Simulation summary

| Formula | Symmetry | System | Theory | Work function [eV] |
|---|---|---|---|---|
| (11-20)-oriented Zr2NiP2 surface | P63/mmc | 3.7 Å film | hybrid DFT (HSE06) | 4.01 |